First-principles data

diffusion of the pair of substitutional S and a vacancy on Al sites along the (101)[010] symmetric tilt grain boundary in θ-CuAl2 / r2SCAN (remark: not checked against measurements; a lower structure of the clean boundary exists) / segregation energy referenced to the identical defect in bulk CuAl<sub>2</sub> (negative values favor segregation) -0.54 eV